Calculated properties

Within MACE-MPA-0+D3(BJ) (machine-learned potential), Li<sub>4</sub>Sn<sub>2</sub>S<sub>5</sub>O (space group Cm, no. 8) is found to have a polycrystalline shear modulus in the Voigt-Reuss-Hill approximation of 16.48 GPa, a VRH Young's modulus of 43.47 GPa, a frequency of the highest optical mode at Γ in the computed cell of 492.5 cm-1, a ΔH<sub>mix</sub> relative to Li<sub>2</sub>SnO<sub>3</sub> (Cmc21) and Li<sub>2</sub>SnS<sub>3</sub> (Cmc21) of 41.08 meV atom⁻¹, a polycrystalline Poisson's ratio ν (Hill average) of 0.319 and a longitudinal sound velocity v<sub>l</sub> (polycrystalline) of 4.451 km s⁻¹.

H<sub>4</sub>NCl (space group P-43m, no. 215) was studied in hybrid DFT (HSE06), where its polycrystalline shear modulus in the Voigt-Reuss-Hill approximation equals 12.69 GPa, its VRH Young's modulus equals 32.37 GPa, its elastic tensor component C<sub>11</sub> equals 45.61 GPa, its elastic tensor component C<sub>12</sub> equals 13.17 GPa, its elastic tensor component C<sub>44</sub> equals 10.77 GPa and its polycrystalline Poisson's ratio ν (Hill average) equals 0.275.

Cu<sub>2</sub>Ta<sub>3</sub>NbSb<sub>6</sub> (space group Fmm2, no. 42) was studied in PET-OMAD-S (machine-learned potential), where its polycrystalline shear modulus in the Voigt-Reuss-Hill approximation equals 73.66 GPa, its VRH Young's modulus equals 186.7 GPa, its frequency of the highest optical mode at Γ in the computed cell equals 232.9 cm-1, its ΔH<sub>mix</sub> relative to CuNb<sub>2</sub>Sb<sub>3</sub> (P-4m2) and CuTa<sub>2</sub>Sb<sub>3</sub> (P-4m2) equals -0.373 meV atom⁻¹, its polycrystalline Poisson's ratio ν (Hill average) equals 0.267 and its longitudinal sound velocity v<sub>l</sub> (polycrystalline) equals 4.646 km s⁻¹.

Within SevenNet-l3i5 (machine-learned potential), Ti<sub>6</sub>Sn<sub>2</sub>O (space group P-3m1, no. 164) is found to have a polycrystalline shear modulus in the Voigt-Reuss-Hill approximation of 38.35 GPa, a VRH Young's modulus of 103.9 GPa, an elastic tensor component C<sub>11</sub> of 161.8 GPa, an elastic tensor component C<sub>12</sub> of 96.95 GPa, an elastic tensor component C<sub>13</sub> of 88.95 GPa and an elastic tensor component C<sub>33</sub> of 205.4 GPa.

Within PET-OMat-S (machine-learned potential), La2NiAgZn (space group P21/m) is found to have a polycrystalline shear modulus in the Voigt-Reuss-Hill approximation of 13.80 GPa, a VRH Young's modulus of 37.56 GPa and a polycrystalline Poisson's ratio ν (Hill average) of 0.361.

Within PET-OMat-S (machine-learned potential), Ba<sub>3</sub>PbCa<sub>4</sub>Te<sub>8</sub> (space group I4/mmm, no. 139) is found to have a polycrystalline shear modulus in the Voigt-Reuss-Hill approximation of 19.51 GPa, a VRH Young's modulus of 48.96 GPa, a frequency of the highest optical mode at Γ in the computed cell of 167.8 cm-1, a ΔH<sub>mix</sub> relative to BaCaTe<sub>2</sub> (P4/mmm) and PbCaTe<sub>2</sub> (P4/mmm) of 6.098 meV atom⁻¹, a polycrystalline Poisson's ratio ν (Hill average) of 0.255 and a longitudinal sound velocity v<sub>l</sub> (polycrystalline) of 3.472 km s⁻¹.

CdHg<sub>2</sub>Te<sub>3</sub> (space group Cmc2<sub>1</sub>, no. 36) was studied in DFT (r2SCAN), where its polycrystalline shear modulus in the Voigt-Reuss-Hill approximation equals 13.30 GPa, its VRH Young's modulus equals 35.90 GPa, its ΔH<sub>mix</sub> relative to CdTe (P63mc) and HgTe (P63mc) equals 4.327 meV atom⁻¹, its polycrystalline Poisson's ratio ν (Hill average) equals 0.349, its longitudinal sound velocity v<sub>l</sub> (polycrystalline) equals 2.866 km s⁻¹ and its transverse acoustic velocity v<sub>T</sub> in polycrystalline form equals 1.380 km s⁻¹.

Within DFT (PBEsol), TiAuAl (space group Cmcm, no. 63) is found to have a polycrystalline shear modulus in the Voigt-Reuss-Hill approximation of 61.55 GPa, a VRH Young's modulus of 161.7 GPa, a polycrystalline Poisson's ratio ν (Hill average) of 0.314, a longitudinal sound velocity v<sub>l</sub> (polycrystalline) of 4.902 km s⁻¹, a transverse acoustic velocity v<sub>T</sub> in polycrystalline form of 2.554 km s⁻¹ and a θ<sub>D</sub> from the mean sound velocity of 338.0 K.

VCoSi (space group R-3m, no. 166) was studied in SevenNet-0 (machine-learned potential), where its polycrystalline shear modulus in the Voigt-Reuss-Hill approximation equals 41.38 GPa, its VRH Young's modulus equals 116.0 GPa, its elastic tensor component C<sub>11</sub> equals 230.3 GPa, its elastic tensor component C<sub>12</sub> equals 177.9 GPa, its elastic tensor component C<sub>13</sub> equals 173.1 GPa and its elastic tensor component C<sub>33</sub> equals 249.1 GPa.

Ca2Pd2Au3 (space group C2/m) was studied in SevenNet-l3i5 (machine-learned potential), where its polycrystalline shear modulus in the Voigt-Reuss-Hill approximation equals 22.06 GPa, its VRH Young's modulus equals 60.50 GPa, its polycrystalline Poisson's ratio ν (Hill average) equals 0.371, its longitudinal sound velocity v<sub>l</sub> (polycrystalline) equals 3.280 km s⁻¹, its transverse acoustic velocity v<sub>T</sub> in polycrystalline form equals 1.485 km s⁻¹ and its θ<sub>D</sub> from the mean sound velocity equals 180.8 K.

Within PET-OMat-S (machine-learned potential), Ir2Co2NiAl5 (space group P2/m) is found to have a polycrystalline shear modulus in the Voigt-Reuss-Hill approximation of 89.10 GPa, a VRH Young's modulus of 230.8 GPa, a polycrystalline Poisson's ratio ν (Hill average) of 0.295, a longitudinal sound velocity v<sub>l</sub> (polycrystalline) of 5.784 km s⁻¹, a transverse acoustic velocity v<sub>T</sub> in polycrystalline form of 3.118 km s⁻¹ and a θ<sub>D</sub> from the mean sound velocity of 445.2 K.

Within DFT (PBEsol), Sc<sub>4</sub>Y<sub>4</sub>As<sub>4</sub>Bi<sub>3</sub>Sb (space group R3m, no. 160) is found to have a polycrystalline shear modulus in the Voigt-Reuss-Hill approximation of 40.50 GPa, a VRH Young's modulus of 102.9 GPa, an elastic tensor component C<sub>11</sub> of 122.2 GPa, an elastic tensor component C<sub>12</sub> of 41.21 GPa, an elastic tensor component C<sub>13</sub> of 57.88 GPa and an elastic tensor component C<sub>33</sub> of 112.3 GPa.

AuNiBi<sub>2</sub> (space group P-3m1, no. 164) was studied in SevenNet-l3i5 (machine-learned potential), where its polycrystalline shear modulus in the Voigt-Reuss-Hill approximation equals 19.23 GPa, its VRH Young's modulus equals 53.42 GPa, its elastic tensor component C<sub>11</sub> equals 100.4 GPa, its elastic tensor component C<sub>12</sub> equals 69.21 GPa, its elastic tensor component C<sub>13</sub> equals 64.64 GPa and its elastic tensor component C<sub>33</sub> equals 127.1 GPa.

Sr<sub>3</sub>CaGe<sub>2</sub>O<sub>8</sub> (space group Amm2, no. 38) was studied in MACE-MPA-0 (machine-learned potential), where its polycrystalline shear modulus in the Voigt-Reuss-Hill approximation equals 65.50 GPa, its VRH Young's modulus equals 166.6 GPa, its frequency of the highest optical mode at Γ in the computed cell equals 721.4 cm-1, its ΔH<sub>mix</sub> relative to Ca<sub>2</sub>GeO<sub>4</sub> (I4/mmm) and Sr<sub>2</sub>GeO<sub>4</sub> (I4/mmm) equals 8.461 meV atom⁻¹, its polycrystalline Poisson's ratio ν (Hill average) equals 0.272 and its longitudinal sound velocity v<sub>l</sub> (polycrystalline) equals 6.339 km s⁻¹.

Within DFT (LDA), CsCaHF<sub>2</sub> (space group P4/mmm, no. 123) is found to have a polycrystalline shear modulus in the Voigt-Reuss-Hill approximation of 30.62 GPa, a VRH Young's modulus of 76.06 GPa, an elastic tensor component C<sub>11</sub> of 125.6 GPa, an elastic tensor component C<sub>12</sub> of 30.04 GPa, an elastic tensor component C<sub>13</sub> of 18.82 GPa and an elastic tensor component C<sub>33</sub> of 73.50 GPa.

Ta<sub>5</sub>Ni<sub>8</sub> (space group R-3m, no. 166) was studied in MACE-MPA-0 (machine-learned potential), where its polycrystalline shear modulus in the Voigt-Reuss-Hill approximation equals 71.68 GPa, its VRH Young's modulus equals 191.5 GPa, its elastic tensor component C<sub>11</sub> equals 330.6 GPa, its elastic tensor component C<sub>12</sub> equals 156.6 GPa, its elastic tensor component C<sub>13</sub> equals 119.0 GPa and its elastic tensor component C<sub>33</sub> equals 305.2 GPa.

Within DFT (PBEsol), ordered CsI<sub>1.5</sub>Br<sub>0.5</sub> (space group Cm, no. 8) is found to have a polycrystalline shear modulus in the Voigt-Reuss-Hill approximation of 2.54 GPa, a VRH Young's modulus of 6.90 GPa, a frequency of the highest optical mode at Γ in the computed cell of 160.3 cm-1, a polycrystalline Poisson's ratio ν (Hill average) of 0.361, a longitudinal sound velocity v<sub>l</sub> (polycrystalline) of 1.739 km s⁻¹ and a transverse acoustic velocity v<sub>T</sub> in polycrystalline form of 0.811 km s⁻¹.

Within PET-OMat-S (machine-learned potential), WNi<sub>2</sub> (space group Immm, no. 71) is found to have a polycrystalline shear modulus in the Voigt-Reuss-Hill approximation of 102.6 GPa, a VRH Young's modulus of 269.8 GPa, a polycrystalline Poisson's ratio ν (Hill average) of 0.314, a longitudinal sound velocity v<sub>l</sub> (polycrystalline) of 5.308 km s⁻¹, a transverse acoustic velocity v<sub>T</sub> in polycrystalline form of 2.762 km s⁻¹ and a θ<sub>D</sub> from the mean sound velocity of 397.6 K.

ordered ZnS<sub>0.2</sub>Se<sub>0.8</sub> (space group I-4, no. 82) was studied in PET-MAD-S 1.6 (machine-learned potential), where its polycrystalline shear modulus in the Voigt-Reuss-Hill approximation equals 30.90 GPa, its VRH Young's modulus equals 79.71 GPa, its elastic tensor component C<sub>11</sub> equals 97.58 GPa, its elastic tensor component C<sub>12</sub> equals 41.87 GPa, its elastic tensor component C<sub>13</sub> equals 50.29 GPa and its elastic tensor component C<sub>33</sub> equals 89.30 GPa.

Within DFT (r2SCAN), TiRhAs (space group F-43m) is found to have a polycrystalline shear modulus in the Voigt-Reuss-Hill approximation of 61.03 GPa, a VRH Young's modulus of 163.6 GPa, an elastic tensor component C<sub>11</sub> of 229.2 GPa, an elastic tensor component C<sub>12</sub> of 142.1 GPa, an elastic tensor component C<sub>44</sub> of 76.53 GPa and a polycrystalline Poisson's ratio ν (Hill average) of 0.341.

Within DFT (r2SCAN), Mn<sub>2</sub>CoBi<sub>3</sub>S<sub>6</sub> (space group C2/m, no. 12) (remark: doubtful) is found to have a polycrystalline shear modulus in the Voigt-Reuss-Hill approximation of 17.97 GPa, a VRH Young's modulus of 49.84 GPa, a frequency of the highest optical mode at Γ in the computed cell of 325.4 cm-1, a ΔH<sub>mix</sub> relative to MnBiS<sub>2</sub> (R-3m) and CoBiS<sub>2</sub> (R-3m) of 17.99 meV atom⁻¹, a polycrystalline Poisson's ratio ν (Hill average) of 0.386 and a longitudinal sound velocity v<sub>l</sub> (polycrystalline) of 3.906 km s⁻¹.

Within SevenNet-0 (machine-learned potential), Au5Zn2 (space group C2/c) is found to have a polycrystalline shear modulus in the Voigt-Reuss-Hill approximation of 9.42 GPa, a VRH Young's modulus of 27.46 GPa, a polycrystalline Poisson's ratio ν (Hill average) of 0.458, a longitudinal sound velocity v<sub>l</sub> (polycrystalline) of 2.805 km s⁻¹, a transverse acoustic velocity v<sub>T</sub> in polycrystalline form of 0.784 km s⁻¹ and a θ<sub>D</sub> from the mean sound velocity of 103.0 K.

CaAg<sub>2</sub>S<sub>2</sub> (space group P-3m1, no. 164) was studied in SevenNet-0 (machine-learned potential), where its polycrystalline shear modulus in the Voigt-Reuss-Hill approximation equals 18.94 GPa, its VRH Young's modulus equals 51.16 GPa, its elastic tensor component C<sub>11</sub> equals 80.29 GPa, its elastic tensor component C<sub>12</sub> equals 46.85 GPa, its elastic tensor component C<sub>13</sub> equals 44.28 GPa and its elastic tensor component C<sub>33</sub> equals 82.47 GPa.

Ta3Nb2W5 (space group P2/m) was studied in DFT (PBEsol), where its polycrystalline shear modulus in the Voigt-Reuss-Hill approximation equals 81.83 GPa, its VRH Young's modulus equals 222.0 GPa, its polycrystalline Poisson's ratio ν (Hill average) equals 0.356, its longitudinal sound velocity v<sub>l</sub> (polycrystalline) equals 4.695 km s⁻¹, its transverse acoustic velocity v<sub>T</sub> in polycrystalline form equals 2.219 km s⁻¹ and its θ<sub>D</sub> from the mean sound velocity equals 292.2 K.

Cu<sub>3</sub>AuInSb (space group R3m, no. 160) was studied in PET-MAD-S 1.6 (machine-learned potential), where its polycrystalline shear modulus in the Voigt-Reuss-Hill approximation equals 15.70 GPa, its VRH Young's modulus equals 43.97 GPa, its frequency of the highest optical mode at Γ in the computed cell equals 234.2 cm-1, its polycrystalline Poisson's ratio ν (Hill average) equals 0.400, its longitudinal sound velocity v<sub>l</sub> (polycrystalline) equals 3.039 km s⁻¹ and its transverse acoustic velocity v<sub>T</sub> in polycrystalline form equals 1.241 km s⁻¹.

Within MACE-MPA-0 (machine-learned potential), La<sub>5</sub>Ta<sub>2</sub>O<sub>12</sub> (space group C2/m, no. 12) is found to have a polycrystalline shear modulus in the Voigt-Reuss-Hill approximation of 47.35 GPa, a VRH Young's modulus of 125.8 GPa, a frequency of the highest optical mode at Γ in the computed cell of 622.9 cm-1, a polycrystalline Poisson's ratio ν (Hill average) of 0.328, a longitudinal sound velocity v<sub>l</sub> (polycrystalline) of 5.169 km s⁻¹ and a transverse acoustic velocity v<sub>T</sub> in polycrystalline form of 2.615 km s⁻¹.

Within PET-OMat-S (machine-learned potential), MnFeIr<sub>4</sub>Ga<sub>8</sub> (space group C2/m, no. 12) is found to have a polycrystalline shear modulus in the Voigt-Reuss-Hill approximation of 43.14 GPa, a VRH Young's modulus of 117.5 GPa, a frequency of the highest optical mode at Γ in the computed cell of 249.8 cm-1, a ΔH<sub>mix</sub> relative to MnIr<sub>2</sub>Ga<sub>4</sub> (R-3m) and FeIr<sub>2</sub>Ga<sub>4</sub> (R-3m) of -1.098 meV atom⁻¹, a polycrystalline Poisson's ratio ν (Hill average) of 0.362 and a longitudinal sound velocity v<sub>l</sub> (polycrystalline) of 4.240 km s⁻¹.

RhPtPd<sub>4</sub> (space group C2/m, no. 12) was studied in PET-MAD-S 1.6 (machine-learned potential), where its polycrystalline shear modulus in the Voigt-Reuss-Hill approximation equals 49.21 GPa, its VRH Young's modulus equals 136.2 GPa, its polycrystalline Poisson's ratio ν (Hill average) equals 0.383, its longitudinal sound velocity v<sub>l</sub> (polycrystalline) equals 4.394 km s⁻¹, its transverse acoustic velocity v<sub>T</sub> in polycrystalline form equals 1.911 km s⁻¹ and its θ<sub>D</sub> from the mean sound velocity equals 261.3 K.

Within PET-OMat-S (machine-learned potential), V4Co5Pd (space group Cm) is found to have a polycrystalline shear modulus in the Voigt-Reuss-Hill approximation of 61.64 GPa, a VRH Young's modulus of 167.4 GPa, a frequency of the highest optical mode at Γ in the computed cell of 298.2 cm-1, a ΔH<sub>mix</sub> relative to V<sub>2</sub>Co<sub>3</sub> (Cmcm) and V<sub>2</sub>Pd<sub>3</sub> (Cmcm) of 35.48 meV atom⁻¹, a polycrystalline Poisson's ratio ν (Hill average) of 0.358 and a longitudinal sound velocity v<sub>l</sub> (polycrystalline) of 5.774 km s⁻¹.

Within PET-MAD-S 1.6 (machine-learned potential), Nb<sub>3</sub>W<sub>2</sub>Mo<sub>4</sub> (space group P-3m1, no. 164) is found to have a polycrystalline shear modulus in the Voigt-Reuss-Hill approximation of 79.45 GPa, a VRH Young's modulus of 206.5 GPa, an elastic tensor component C<sub>11</sub> of 278.1 GPa, an elastic tensor component C<sub>12</sub> of 119.6 GPa, an elastic tensor component C<sub>13</sub> of 119.1 GPa and an elastic tensor component C<sub>33</sub> of 275.0 GPa.

Pd<sub>2</sub>AuCu<sub>4</sub> (space group Cmcm, no. 63) was studied in EAM (force field) (remark: doubtful: it relaxed to a cell whose proportions differ from the given one's by over 8%), where its polycrystalline shear modulus in the Voigt-Reuss-Hill approximation equals 35.46 GPa, its VRH Young's modulus equals 98.20 GPa, its frequency of the highest optical mode at Γ in the computed cell equals 235.2 cm-1, its ΔH<sub>mix</sub> relative to Au<sub>3</sub>Cu<sub>4</sub> (I4/mmm) and Pd<sub>3</sub>Cu<sub>4</sub> (I4/mmm) equals 0.088 meV atom⁻¹, its polycrystalline Poisson's ratio ν (Hill average) equals 0.385 and its longitudinal sound velocity v<sub>l</sub> (polycrystalline) equals 4.044 km s⁻¹.

K<sub>2</sub>AsOF<sub>5</sub> (space group I4mm, no. 107) was studied in hybrid DFT (HSE06), where its polycrystalline shear modulus in the Voigt-Reuss-Hill approximation equals 8.78 GPa, its VRH Young's modulus equals 22.97 GPa, its elastic tensor component C<sub>11</sub> equals 33.22 GPa, its elastic tensor component C<sub>12</sub> equals 13.85 GPa, its elastic tensor component C<sub>13</sub> equals 14.04 GPa and its elastic tensor component C<sub>33</sub> equals 29.92 GPa.